formula, case, functional, remark, result
wurtzite AlN with Sr on 8.33% of the cation sites and Sn on 8.33% of the cation sites, "stress-free, one quasi-random Al40Sr4Sn4N48 cell, lowest unconstrained path found for polarization reversal in 48 formula units", r2SCAN+rVV10, not checked against measurements, ferroelectric switching energy barrier 70.2 meV per formula unit
Gd-doped polar orthorhombic Hf₀.₂₅Zr₀.₇₅O₂ (Pca2₁) with Gd on 6.25% of cation sites and charge-compensating vacancies on 1.56% of O sites, "stress-free, one quasi-random Zr23Hf7Gd2O63 cell, uniform polarization reversal with the polar and spacer layers swapping roles", r2SCAN meta-GGA, not checked against measurements, ferroelectric switching energy barrier 37.3 meV per formula unit; energy difference between the reversed and initial states at fixed dopant positions 16.1 meV per formula unit; P_s along c (ΔP/2) 45.7 μC/cm²
Nd-doped polar orthorhombic HfO₂ (Pca2₁) with Nd on 6.25% of cation sites and charge-compensating vacancies on 1.56% of O sites, "(001) film at 0% biaxial strain, one quasi-random Hf30Nd2O63 cell, uniform polarization reversal with oxygen crossing the cation planes, through Pbcm", DFT-LDA, not checked against measurements, ferroelectric switching energy barrier 154.6 meV per formula unit; energy difference between the reversed and initial states at fixed dopant positions 4.1 meV per formula unit; P_s along c (ΔP/2) 66.4 μC/cm²
"Ba- and W-codoped o-ZrO₂ (Pca2₁), Ba at 6.25% and W at 6.25% of the cation sublattice", "stress-free, one quasi-random Zr28Ba2W2O64 cell, lowest unconstrained path found for polarization reversal in 32 formula units", DFT (PBEsol), not checked against measurements; its saddle is one of uniform reversal, ferroelectric switching energy barrier 2.5 meV per formula unit
"Al- and Mo-codoped o-HfO₂ (Pca2₁), Al at 6.25% and Mo at 3.12% of the cation sublattice", "stress-free, one quasi-random Hf29Al2MoO64 cell, uniform polarization reversal with oxygen crossing the cation planes, through Pbcm", DFT (PBEsol), not checked against measurements, ferroelectric switching energy barrier 159.7 meV per formula unit; energy difference between the reversed and initial states at fixed dopant positions 10.5 meV per formula unit; P_s along c (ΔP/2) 76.3 μC/cm²
polar orthorhombic (Pca21) HfO2 with Ti on 12.5% of the cation sites, "(001) film at -2% biaxial strain, one quasi-random Hf28Ti4O64 cell, lowest unconstrained path found for polarization reversal in 32 formula units", HSE06 on r2SCAN+rVV10 geometries, not checked against measurements; the path passes a structure below both polar states, ferroelectric switching energy barrier 24.7 meV per formula unit
Sr-doped polar orthorhombic Hf₀.₂₅Zr₀.₇₅O₂ (Pca2₁) with Sr on 6.25% of cation sites and charge-compensating vacancies on 3.12% of O sites, "stress-free, one quasi-random Zr23Hf7Sr2O62 cell, lowest unconstrained path found for polarization reversal in 32 formula units", r2SCAN meta-GGA, not checked against measurements, ferroelectric switching energy barrier 28.0 meV per formula unit
polar orthorhombic (Pca21) ZrO2 with La on 6.25% of the cation sites and F on 3.12% of the anion sites, "stress-free, one quasi-random Zr30La2O62F2 cell, uniform polarization reversal with oxygen crossing the cation planes, through Pbcm", HSE06 on r2SCAN+rVV10 geometries, not checked against measurements, ferroelectric switching energy barrier 163.5 meV per formula unit